formula  symmetry  system  method  remark  result
In  -  (001) film, about 13 Å thick, with Al for the outermost In  GGA-PBE  doubtful  D(E) averaged from about 0.2 eV below to about 0.2 eV above E_F 0.469 states/eV per atom
Sc5InN6  Cmmm  -  PET-MAD-S 1.6 (machine-learned potential)  -  lowest zone-center optical phonon frequency (negative if imaginary) 156.6 cm⁻¹
In2SeS  Pmn21  (100) surface, 8.2 Å film  PBE0@PBE  -  valence band maximum below the vacuum level 6.74 eV
Cd3S2Se  P3m1, no. 156  (11-20) slab, 8.5 Å thick film  GGA-PBEsol  -  valence band maximum below the vacuum level 5.97 eV
GeSb2STe3  R3m  sheet, 1 layer  GGA-PBE  doubtful  electron affinity 4.44 eV
ordered MgSe0.4Te0.6  C2/m, no. 12  (1 0 0) slab, 18.3 Å thick film  PBE0@PBE  -  valence band maximum below the vacuum level 5.99 eV
Sc7YN8  P2/m, no. 10  nitrogen-site oxygen (site 2 of 4), 1 in every 16 substituted  MACE-MPA-0 (machine-learned potential)  -  substitution energy E_sub -3.42 eV
1T-HfSe2  P-3m1  sheet, 4 layers  rVV10  -  valence band maximum below the vacuum level 5.51 eV